Computed values

Compound, Symmetry, Case, Functional, Result
LuWN₃, No. 40, -, PBEsol, θD^el 367.5 K
L10 CoPt, -, +2.4% uniaxial strain along [110], r2SCAN, ⟨ε⊥⟩ -0.914 %